Simulation summary

Formula & Space group & System & Method & Result \\
\hline
LaRu$_4$Sn$_2$ & No. 140 & element: Sn & PET-MAD, harmonic, on a structure that the potential relaxed and DFT didn't & lowest Γ-point optical phonon frequency from a machine-learned potential (negative if imaginary) 59 1/cm; highest Γ-point phonon frequency without LO-TO splitting (machine-learning potential) 256 1/cm; lowest vibrational wavenumber among modes that double the unit cell (machine-learned force field, negative when imaginary) 26 1/cm; frequency of the most unstable phonon mode with a machine-learned interatomic potential (negative, or 0 if all modes are stable) 0 1/cm; phonon ω$_{max}$ (MLIP) 268 1/cm; mean phonon frequency ⟨ω⟩ (MLIP) 135 1/cm \\
ClO2F7 & C2 & - & a learned potential, harmonic, on a structure that the potential relaxed and DFT didn't & lowest Γ-point optical phonon frequency from a machine-learned potential (negative if imaginary) -24 1/cm; highest Γ-point phonon frequency without LO-TO splitting (machine-learning potential) 1314 1/cm; lowest vibrational wavenumber among modes that double the unit cell (machine-learned force field, negative when imaginary) -19 1/cm; frequency of the most unstable phonon mode with a machine-learned interatomic potential (negative, or 0 if all modes are stable) -24 1/cm; phonon ω$_{max}$ (MLIP) 1323 1/cm \\
Tl$_2$Cu$_2$ZrS$_4$ & No. 12 & element: Tl & a learned potential, harmonic, on a structure that the potential relaxed and DFT didn't & lowest Γ-point optical phonon frequency from a machine-learned potential (negative if imaginary) 34 1/cm; highest Γ-point phonon frequency without LO-TO splitting (machine-learning potential) 327 1/cm; lowest vibrational wavenumber among modes that double the unit cell (machine-learned force field, negative when imaginary) 24 1/cm; frequency of the most unstable phonon mode with a machine-learned interatomic potential (negative, or 0 if all modes are stable) 0 1/cm; phonon ω$_{max}$ (MLIP) 330 1/cm; mean phonon frequency ⟨ω⟩ (MLIP) 158 1/cm \\
K2TlCl3 & C2/m & - & a learned potential, harmonic, on a structure that the potential relaxed and DFT didn't & lowest Γ-point optical phonon frequency from a machine-learned potential (negative if imaginary) 28 1/cm; highest Γ-point phonon frequency without LO-TO splitting (machine-learning potential) 189 1/cm; lowest vibrational wavenumber among modes that double the unit cell (machine-learned force field, negative when imaginary) 15 1/cm; frequency of the most unstable phonon mode with a machine-learned interatomic potential (negative, or 0 if all modes are stable) 0 1/cm; phonon ω$_{max}$ (MLIP) 205 1/cm; mean phonon frequency ⟨ω⟩ (MLIP) 105 1/cm \\
LiYSe$_2$ & No. 156 & - & a learned potential, harmonic, on a structure that the potential relaxed and DFT didn't & lowest Γ-point optical phonon frequency from a machine-learned potential (negative if imaginary) -12 1/cm; highest Γ-point phonon frequency without LO-TO splitting (machine-learning potential) 484 1/cm; lowest vibrational wavenumber among modes that double the unit cell (machine-learned force field, negative when imaginary) -12 1/cm; frequency of the most unstable phonon mode with a machine-learned interatomic potential (negative, or 0 if all modes are stable) -12 1/cm; phonon ω$_{max}$ (MLIP) 490 1/cm \\
KLiCdO$_2$ & No. 62 & - & a learned potential, harmonic, on a structure that the potential relaxed and DFT didn't & lowest Γ-point optical phonon frequency from a machine-learned potential (negative if imaginary) 47 1/cm; highest Γ-point phonon frequency without LO-TO splitting (machine-learning potential) 562 1/cm; lowest vibrational wavenumber among modes that double the unit cell (machine-learned force field, negative when imaginary) 3 1/cm; frequency of the most unstable phonon mode with a machine-learned interatomic potential (negative, or 0 if all modes are stable) 0 1/cm; phonon ω$_{max}$ (MLIP) 614 1/cm; mean phonon frequency ⟨ω⟩ (MLIP) 269 1/cm \\
Ag$_2$BaTe$_2$ & No. 139 & element: Ag & PET-OMAD, harmonic (on a structure that the potential relaxed and DFT didn't) & lowest Γ-point optical phonon frequency from a machine-learned potential (negative if imaginary) 54 1/cm; highest Γ-point phonon frequency without LO-TO splitting (machine-learning potential) 125 1/cm; lowest vibrational wavenumber among modes that double the unit cell (machine-learned force field, negative when imaginary) 26 1/cm; frequency of the most unstable phonon mode with a machine-learned interatomic potential (negative, or 0 if all modes are stable) 0 1/cm; phonon ω$_{max}$ (MLIP) 136 1/cm; mean phonon frequency ⟨ω⟩ (MLIP) 79 1/cm \\
ZnOH$_2$I$_2$ & No. 4 & - & a learned potential, harmonic, on a structure that the potential relaxed and DFT didn't & lowest Γ-point optical phonon frequency from a machine-learned potential (negative if imaginary) 26 1/cm; highest Γ-point phonon frequency without LO-TO splitting (machine-learning potential) 3735 1/cm; lowest vibrational wavenumber among modes that double the unit cell (machine-learned force field, negative when imaginary) 12 1/cm; frequency of the most unstable phonon mode with a machine-learned interatomic potential (negative, or 0 if all modes are stable) 0 1/cm; phonon ω$_{max}$ (MLIP) 3751 1/cm; mean phonon frequency ⟨ω⟩ (MLIP) 647 1/cm \\
GdMn2H6 & F-43m & element: H & a learned potential, harmonic, on a structure that the potential relaxed and DFT didn't & lowest Γ-point optical phonon frequency from a machine-learned potential (negative if imaginary) -96 1/cm; highest Γ-point phonon frequency without LO-TO splitting (machine-learning potential) 1743 1/cm; lowest vibrational wavenumber among modes that double the unit cell (machine-learned force field, negative when imaginary) -111 1/cm; frequency of the most unstable phonon mode with a machine-learned interatomic potential (negative, or 0 if all modes are stable) -111 1/cm; phonon ω$_{max}$ (MLIP) 1767 1/cm \\
Sc2Se3 & Fddd & - & a learned potential, harmonic, on a structure that the potential relaxed and DFT didn't & lowest Γ-point optical phonon frequency from a machine-learned potential (negative if imaginary) 61 1/cm; highest Γ-point phonon frequency without LO-TO splitting (machine-learning potential) 311 1/cm; lowest vibrational wavenumber among modes that double the unit cell (machine-learned force field, negative when imaginary) 38 1/cm; frequency of the most unstable phonon mode with a machine-learned interatomic potential (negative, or 0 if all modes are stable) 0 1/cm; phonon ω$_{max}$ (MLIP) 321 1/cm; mean phonon frequency ⟨ω⟩ (MLIP) 172 1/cm \\
NbP$_5$O$_{15}$ & No. 1 & - & a learned potential, harmonic, on a structure that the potential relaxed and DFT didn't & lowest Γ-point optical phonon frequency from a machine-learned potential (negative if imaginary) 68 1/cm; highest Γ-point phonon frequency without LO-TO splitting (machine-learning potential) 1382 1/cm; lowest vibrational wavenumber among modes that double the unit cell (machine-learned force field, negative when imaginary) 26 1/cm; frequency of the most unstable phonon mode with a machine-learned interatomic potential (negative, or 0 if all modes are stable) 0 1/cm; phonon ω$_{max}$ (MLIP) 1412 1/cm; mean phonon frequency ⟨ω⟩ (MLIP) 553 1/cm \\
K$_4$HCl$_2$ & No. 166 & - & PET-MAD, harmonic (on a structure that the potential relaxed and DFT didn't) & lowest Γ-point optical phonon frequency from a machine-learned potential (negative if imaginary) 43 1/cm; highest Γ-point phonon frequency without LO-TO splitting (machine-learning potential) 593 1/cm; lowest vibrational wavenumber among modes that double the unit cell (machine-learned force field, negative when imaginary) 24 1/cm; frequency of the most unstable phonon mode with a machine-learned interatomic potential (negative, or 0 if all modes are stable) 0 1/cm; phonon ω$_{max}$ (MLIP) 612 1/cm; mean phonon frequency ⟨ω⟩ (MLIP) 164 1/cm \\